{"compound": "2H-MoS2", "space_group": "P63/mmc", "system": "interstitial H next to interstitial H, 2H polytype, at the measured lattice, charge 0, Ci symmetry, local vibrational mode: the highest of 4, mainly a stretch of H-H", "method": "HSE06 hybrid DFT", "harmonic wavenumber [cm-1]": 4162}